compound, symmetry, case, functional, remark, result
the gas-phase reaction Hf(NEtMe)(OMe)3 → Hf(NHMe)(OMe)3 + C2H4, -, -, ωB97M(2)//PBE0-D3(BJ), not checked against measurements, enthalpy of activation at 298 K (one step) 280.6 kJ mol⁻¹
Ir, #225, "freestanding 2.22-nm-thick (111)-oriented thin film, number of atomic layers: 10, T: 300 K, transport axis: [12̄1]", PBEsol on rescaled r2SCAN geometries, not checked against measurements, ballistic conductance per unit width for a Fermi level shift of -0.2 eV 48.7 G₀/nm; ballistic conductance per unit width for a Fermi level shift of -0.1 eV 48.4 G₀/nm; ballistic conductance per unit width for a Fermi level shift of +0.1 eV 49.6 G₀/nm; ballistic conductance per unit width for a Fermi level shift of +0.2 eV 46.4 G₀/nm
cyclo[C(C)CCCHCHCH] adsorbed on Ru(10-15), -, -, RPBE//rev-vdW-DF2, the same calculation in rev-vdW-DF2 missed its lab check, ΔE_form (ref. CH₄(g) and H₂(g)) 9.21 eV
amorphous InGaZnO4 (cooled at 270 K/ps), -, "Zn atom (bonded to 4 O at 1.88 to 2.13 Å), defect-free, quenched sample 4", LAK on r2SCAN geometries, such values missed their lab check; a learned potential made the glass, QCC C_Q for Zn-67 -24.6 MHz
gas-phase abstraction Ru(cymene)(tmm) + CH3 → Ru(cyclo[C(C(CH3)2)CHCHC(CH3)CHCH])(tmm) + CH4, -, "cymene: p-cymene, tmm: trimethylenemethane", ωB97X-D3(BJ), -, reacting C-H bond length in reactant 1 1.10 Å; Mayer bond order of the reacting C-H bond in the first reactant 0.92; Ru partial charge in the first reactant (Hirshfeld scheme) 0.34 e; Hirshfeld (stockholder) charge on the carbon atom at the site of reaction in the first reactant -0.03 e
diamond cubic Si, Fd-3m, "Cd on Si's site, charge 0, spin 1, about C3v symmetry, nucleus: Si with 4 Si at 2.35 to 2.36 Å, 3.71 Å from the atom with the most spin, mean of 3 alike", HSE06 hybrid DFT, the ground state is unsure, spin-up minus spin-down electron count in the atom's Voronoi cell 0.023 electrons; Ns↑ − Ns↓ in the atom's PAW sphere 0.001 electrons; p-projected spin magnetization within the atom's PAW sphere 0.010 electrons; d-orbital spin population in the atom's PAW sphere 0.001 electrons
gas-phase reaction Ru(C2H5)Cp(CO)2 + cyclo[NHSiH2NHSiH2] → Ru(cyclo[NSiH2NHSiH2])Cp(CO)2 + C2H6, -, second reactant: a molecular model of a silazane ring of two Si; surface modeled: silicon nitride, transition-state theory with Eckart tunneling on ωB97M-V//ωB97X-D3(BJ), not checked against measurements; a structure keeps a stray imaginary mode, log10 of the reaction efficiency k/k_coll at 100 °C in the high-pressure limit -36.9; log10 of the reaction efficiency k/k_coll at 200 °C in the high-pressure limit -30.5; log10 of the reaction efficiency k/k_coll at 300 °C in the high-pressure limit -26.2; log10 of the reaction efficiency k/k_coll at 400 °C in the high-pressure limit -23.1
zero-bias junction of w-GaN(0001) with Si-terminated CoSi₂(111) on both sides, -, "8 cation layers thick, fluorite-structure CoSi₂ strained to match the film, single domain with abrupt interfaces", RPBE on r2SCAN+rVV10 geometries, "the same calculation in r2SCAN+rVV10 missed its lab check; an electrode reconstructed; a band edge is near the Fermi level in r2SCAN+rVV10, so carriers may spill into the film; includes any change in the interface's bonding", n-type SBH difference between polarization states (away from minus toward the electrode) -0.84 eV
adsorbed XeF₂ on rutile TiO₂(110) after fluorination to 5.2 terminal plus 5.2 bridging F per nm², -, "undissociated, 0.87 molecules/nm²", rev-vdW-DF2//r2SCAN+rVV10, "not checked against measurements; depends on the slab's thickness; the surface is metastable, as it has a lower form", "electronic adsorption energy ΔE_ads, exothermic negative -0.22 eV"
a free-standing (010) film of 6 cation layers cut from monoclinic (P21/c) HfO2, -, with 2 H2O taken up on each face per 26 Å² cell, LDA on r2SCAN+rVV10 geometries, the same calculation in r2SCAN+rVV10 missed its lab check, "surface energy γ (mean of both faces, relative to the crystal and free H2O at 0 K) -0.6 J m⁻²; binding energy per adsorbed H₂O relative to the pristine film (negative for favorable binding) -1.884 eV"
a single Ru adatom on one layer of pseudomorphic Ti on Ta(110), -, -, transition-state theory on PBEsol, not checked against measurements; the program warned about an electronic state; the added element's arrangement is assumed, single-path hopping rate in the most favourable direction at 25 °C 3.6e+06 s⁻¹; single-path hopping rate in the most favourable direction at 100 °C 4.9e+07 s⁻¹; single-path hopping rate in the most favourable direction at 250 °C 9.3e+08 s⁻¹; single-path hopping rate in the most favourable direction at 400 °C 4.8e+09 s⁻¹
"Si0.5Ge0.5(100)-(2×1), with one H on each dimer atom, then modified (added HF: 2.4 per nm²)", -, "recoil ejection of SiF3 from the surface, kick along the outward normal to the group SiF3 as a whole, which has 1 Si-Ge bond to the surface and whose Si lies 1.01 Å below the highest atom, 1.22 nm² cell at 0 K", r2SCAN meta-GGA, Bader's method divides the host's own bonds unreliably, Bader charge on the kicked Si atom before the kick 2.46 e; mean Bader charge ⟨q_Ge⟩ of its bonding partners before the recoil -0.18 e
amorphous In-Zn oxide (In:Zn = 1:5), -, "O atom (bonded to 4 Zn; 3.73 Å from the defect) at interstitial H (charge +1; as a hydroxyl; nearest metals Zn at 2.4 Å, Zn at 2.5 Å, Zn at 2.5 Å, Zn at 2.6 Å and Zn at 2.7 Å)", r2SCAN meta-GGA, "not checked against measurements; a learned potential made the glass; includes a lasting rearrangement of the glass; without the cell's charged background, about 0.2 eV higher per unit of positive charge; with the core hole its sign may differ", initial-state ΔBE(O 1s) vs. the O mean in the defect-free film -0.08 eV; initial-state O 1s core-level shift (CLS) from the same atom's binding energy in the pristine structure 0.03 eV
"In-Ga-Zn oxide (amorphous, 4:1:1 metal atomic ratio)", -, "In atom (bonded to 6 O at 2.12 to 2.44 Å), non-defective cell, melt-quench realization 4", HSE06 on r2SCAN geometries, "such values missed their lab check, which had only other elements; a learned potential made the glass", ¹¹⁵In quadrupolar coupling constant C_Q 284 MHz
tetragonal BaTiO3, P4mm, "interstitial Na, with the pure elements as reservoirs", r2SCAN with HSE06 band edges, the perfect host is probably unstable at 0 K; a lower state may be missing; not checked against measurements, ΔHf (EF = E_VBM + Eg/2) 1.41 eV; preferred defect charge q with the electron chemical potential at mid-gap 1 e
non-crystalline SiO₂ with 4.1 surface OH groups per square nanometer, -, "tricarbonyl(2,3-dimethylbutadiene)ruthenium adsorbed on a full inhibitor layer of bis(dimethylamino)dimethylsilane (bound by SiMe2(NMe2)2 + H* → SiC4H12N* + C2H7N; 2.1 per nm²), less one molecule per cell,, slab cell with a surface area of 1.45 nm²", r2SCAN+rVV10, one patch of a glass that a learned potential made; the reference layer relaxed to a lower form; the slab has a lower form, shortest H···H distance between the molecule and an inhibitor 2.27 Å; h(Ru) of the precursor above the uppermost heavy atom of the unperturbed layer 0.9 Å; adsorbate net charge from Bader analysis 0.00 e